Within r²SCAN, F6RuSr in P-1, no. 2 is found to have an effective mass of electrons of 38.00 m₀.
Within r²SCAN, zirconium diphosphate (ZrP2O7) in Pnnm, no. 58 is found to have an effective mass of electrons of 0.99 m₀.